{"compound": "Ag2WBr6", "space_group": "R-3", "method": "PET-OMat-S (machine-learned potential)", "remark": "doubtful: it includes the strain energy of another functional's geometry", "ΔHf [eV atom⁻¹]": -0.49}
{"compound": "rhombohedral HfO3Zn", "space_group": "R-3", "method": "DFT (PBEsol)", "ΔHf [eV atom⁻¹]": -2.69}